Simulation summary

compound  space group  system  functional  remark  ¹¹⁵In isotropic hyperfine constant [MHz]  ¹¹⁵In dipolar hyperfine coupling T (A∥ = A_iso + 2T) [MHz]
bixbyite In2O3  Ia-3  Al on In's site next to N on O's site, charge 0, spin 1/2, on the In site with 6 O at a mean 2.18 Å, about C1 symmetry, nucleus: In with 5 O at 2.11 to 2.22 Å and 1 N at 2.47 Å, 2.47 Å from the atom with the most spin  r2SCAN on HSE06 geometries  the isotropic part lacks core polarization  -206  16.1
rutile O₂Sn  P4₂/mnm, #136  pair made of indium at the tin position and indium at the tin position (In_Sn–In_Sn), charge 0, spin 1, about Cs symmetry, nucleus: In with 6 O at 2.07 to 2.23 Å, part of the defect, 2.23 Å from the atom with the most spin  DD-PBE0 on HSE06 geometries  the isotropic part lacks core polarization  -30.5  -0.74
zinc-blende InP  F-43m  N on P's site next to O on P's site, charge 0, spin 1/2, about Cs symmetry, nucleus: In with 4 P at 2.56 Å, 4.25 Å from the atom with the most spin, mean of 2 alike  PBEsol on HSE06 geometries  the isotropic part lacks core polarization  101  4.90